First-principles data

wurtzite zinc oxide, Te on the O site (TeO), in its lowest form at each charge | HSE (remark: not checked against measurements) | elastic dipole P at charge 0, with P_ij = P δ_ij (positive for expansion of the host): 19.6 eV
a rearranged form of bare C54-TiSi2(001), after adsorbing 5.1 S per nm², 1.57 nm² cell | r2SCAN+rVV10 (remark: a rebuilt layer, which a real surface needn't reach) | broken back-bond count per simulation cell: 19